formula; space group; system; functional; remark; result
W6Ta(10-10) surface; R-3, no. 148; d_slab = 6.8 Å; GGA-PBEsol; -; density of states within about 0.2 eV of the Fermi level 0.911 states/eV per atom
Rh2NbCa(110) surface; P4/mmm, no. 123; d_slab = 11.1 Å; HSE; -; density of states within about 0.2 eV of the Fermi level 0.513 states/eV per atom
CoCu4; -; (0001) film, about 10 Å thick ({111} on the underlying cubic axes), with Ag for the outermost Cu; LDA (VWN); -; "density of states within about 0.2 eV of the Fermi level 0.604 states/eV per atom; spin polarisation near the Fermi level -45.21 %; largest spin moment on one atom 1.524 μB"
Mo5Ta(10-10) surface; P-3m1, no. 164; d_slab = 3.9 Å; r²SCAN+D3(BJ)-ATM+SOC; -; density of states within about 0.2 eV of the Fermi level 1.023 states/eV per atom
HfScP2(11-20) surface; R-3m, no. 166; d_slab = 12.9 Å; HSE12s; -; density of states within about 0.2 eV of the Fermi level 0.359 states/eV per atom
HfMnIrRh; F-43m; -; HISS; -; "density of states within about 0.2 eV of the Fermi level 0.164 states/eV per atom; spin polarisation near the Fermi level 91.38 %; largest spin moment on one atom 4.354 μB"
GaIn2As2Sb(10-10) surface; P-3m1, no. 164; d_slab = 6.8 Å; r²SCAN; doubtful; density of states within about 0.2 eV of the Fermi level 0.327 states/eV per atom
Zr2MoGe6; C222; -; HSEsol; -; density of states within about 0.2 eV of the Fermi level 0.222 states/eV per atom